Computed values

AlGeO3 (P-31m), F on O's site; HSE06 (remark: further charges may be stable); transition level above valence band (+1/-1) 3.40 eV; transition level below conduction band (+1/-1) 1.64 eV
tetragonal thorium nitride iodide (P4/nmm, no. 129), interstitial H atom (H_i); DD-RSH-CAM; transition level above valence band (+1/-1) 2.83 eV; transition level below conduction band (+1/-1) 1.46 eV
tetragonal In2Ba3O6 (I4/mmm, no. 139), In vacancy (V_In); r2SCAN with HSE06 band edges; transition level above valence band (+1/0) 0.80 eV; transition level below conduction band (+1/0) 1.30 eV; transition level above valence band (-2/-3) 1.37 eV; transition level below conduction band (-2/-3) 0.73 eV
K3OI (Pm-3m), interstitial H; DD-RSH-CAM; transition level above valence band (+1/-1) 3.83 eV; transition level below conduction band (+1/-1) 0.41 eV
tetragonal InAsS4 (I-4, no. 82), interstitial H atom (H_i); HSE06; transition level above valence band (+1/-1) 1.76 eV; transition level below conduction band (+1/-1) 1.18 eV
monoclinic ordered SiSe1.5S0.5 (Cm, no. 8), S vacancy (V_S); r2SCAN+rVV10 with HSE06 band edges; transition level above valence band (0/-1) 2.66 eV; transition level below conduction band (0/-1) 0.23 eV
cubic Hg3Se2Cl2 (I213, no. 199), Hg antisite on the Se site (Hg_Se); HSE06; transition level above valence band (+2/0) 1.77 eV; transition level below conduction band (+2/0) 1.12 eV; transition level above valence band (0/-2) 2.78 eV; transition level below conduction band (0/-2) 0.11 eV
O1-NiO2 (P-3m1), V on Ni's site; HSE06; transition level above valence band (+1/0) 1.22 eV; transition level below conduction band (+1/0) 1.26 eV; transition level above valence band (0/-1) 2.32 eV; transition level below conduction band (0/-1) 0.17 eV